Compound; System; Method; Remark; O K-edge absorption cross section at the 1st of 2 peaks [Mb]; O K-edge absorption cross section at the 2nd of 2 peaks [Mb]
amorphous InGaZnO4 (cooled at 270 K/ps); O atom (neighbours Ga at 1.85 Å (which has 4 O), Zn at 1.91 Å (4 O), Zn at 1.97 Å (4 O)), defect-free, quenched sample 1, 1 eV broadening, energy scale calibrated to ZnO's measured peak; LAK with a full core hole on r²SCAN geometries; "not checked against measurements; a learned potential made the glass"; 0.99; 0.53